| formula | symmetry | case | functional | remark | result |
|---|---|---|---|---|---|
| 4H-SiC | - | S at the C position next to an interstitial F atom, 4H polytype, charge 0, Cs symmetry, atom: the defect's F, with 3 Si, 1 S and 4 C as neighbours | PBEsol at r²SCAN's lattice | - | single-atom (Einstein) wavenumber (stiffest axis, with all other atoms held) 450 cm-1 |
| C | Fd-3m | vacancy of C next to interstitial H, charge -2, Cs symmetry, atom: the defect's H, with 1 C as neighbours | r²SCAN | may depend on the cell's size and k-points | single-atom (Einstein) wavenumber (stiffest axis, with all other atoms held) 2681 cm-1; single-atom (Einstein) wavenumber (middle axis, with all other atoms held) 1366 cm-1; single-atom (Einstein) wavenumber (softest axis, with all other atoms held) 1002 cm-1 |
| wurtzite AlN | P63mc | Li on Al's site next to Si on Al's site, charge 0, C1 symmetry, atom: the defect's Si, with 4 N as neighbours | r²SCAN | - | single-atom (Einstein) wavenumber (stiffest axis, with all other atoms held) 603 cm-1; single-atom (Einstein) wavenumber (middle axis, with all other atoms held) 535 cm-1; single-atom (Einstein) wavenumber (softest axis, with all other atoms held) 523 cm-1 |
| bixbyite In2O3 | - | N at the O position next to Ti at the In position, charge +3, C1 symmetry, atom: the defect's N, with 1 O, 1 Ti and 1 In as neighbours | r²SCAN | - | single-atom (Einstein) wavenumber (stiffest axis, with all other atoms held) 796 cm-1; single-atom (Einstein) wavenumber (middle axis, with all other atoms held) 536 cm-1; single-atom (Einstein) wavenumber (softest axis, with all other atoms held) 211 cm-1 |